First-principles data

neutral C atom interacting with a neutral Cs atom in vacuum, state: lowest found, energy reference: free atoms by scalar-relativistic LDA (remark: not checked against measurements) => interaction energy (0.15 Å apart) 10705.4 eV, interaction energy (0.2 Å apart) 6179.2 eV, interaction energy (0.25 Å apart) 3822.6 eV, interaction energy (0.3 Å apart) 2517.6 eV, interaction energy (0.35 Å apart) 1753.3 eV, interaction energy (0.4 Å apart) 1269.8 eV
W(110) (clean surface), ZrCl4 adsorbed on a full inhibitor layer of butanethiol (bound by BuSH → C4H9* + S* + ½ H2; 2.7 per nm²), lateral cell area 1.48 nm², under 10 Pa of gas by transition-state theory on r²SCAN+rVV10 (remark: not checked against measurements; with estimated vibrations) => log10 of the equilibrium fractional coverage by the intact molecule, ignoring reactions (250 °C) -5.6
SiMeCl3 adsorbed on hydroxylated anatase TiO2(001), with 4.7 terminal OH per nm², coverage 0.78 × 10¹⁴ cm⁻², molecular state by r²SCAN+rVV10 (remark: not checked against measurements; the real surface's reconstruction is left out) => adsorption energy (negative if bound) -0.82 eV
the gas-phase ion-pair formation e⁻ + NbBr4 → NbBr3⁺ + Br⁻ + e⁻ by B2GP-PLYP-D3(BJ)//ωB97X-D3(BJ) (remark: not checked against measurements) => thermochemical threshold energy at 0 K 8.02 eV
S at the symmetric Σ9 (221)[1-10] tilt GB in Ir (fcc), taking the place of iridium atoms, 4.51 solute atoms per square nanometre by PBEsol + SOC + Landauer transport (remark: the same calculation in r2SCAN missed its lab check on pure metals' clean boundaries; may not be converged) => specific resistance added to the clean boundary's 0.162 fΩ m², specific resistance 0.833 fΩ m², mean electron reflection probability 61.0 %, Landauer conductance per area 0.7313 ×10¹⁵ S/m²
hexagonal ruthenium [No. 194], [-12-10] step (for a miscut toward (0001)) on the (10-11) surface, single-height step modelled by the stepped (30-34) surface without reconstruction, terraces 15.6 Å across ending in two closely spaced planes, edge termination ranked second in stability by PBEsol, whose most undercoordinated atom is 7-coordinate Ru, averaged across the 8-coordinate Ru atoms counting neighbours out to 3.15 Å by PBEsol => outward displacement from the bulk site (normal to the vicinal surface) -0.11 Å, mean change in its bond lengths from the bulk -1.6 %, centre of its occupied d states (relative to the Fermi level) -2.62 eV
HfO2:Sr (Pca2₁, 3.12% cation-site substitution, 1.56% of O sites vacant for charge balance), (001)-oriented film, ε = +2% (biaxial), one Hf31SrO63 special quasirandom structure, monodomain, x1 along the long cell axis, x3 along P referenced to fluorite by r²SCAN+rVV10 (remark: not checked against measurements) => elastic constant C44 87 GPa, elastic constant C55 69 GPa, elastic constant C66 105 GPa
isolated slab with 6 metal-atom layers built from bulk ferroelectric Pca21 ZrO2 in the (001) orientation, polar direction [001], 1×2 periodicity, adsorbed F⁻ (positive face) and F substituting for lattice O (negative face), each at 3 per 53 Å² cell by HSE06 on r²SCAN+rVV10 geometries (remark: not checked against measurements; the k-mesh can miss a band edge) => ionisation energy (polarization's positive face) 8.06 eV, ionisation energy (polarization's negative face) 8.33 eV, electron affinity (polarization's positive face) 2.81 eV, electron affinity (polarization's negative face) 3.08 eV, calculated band gap (counting any surface states) 5.2 eV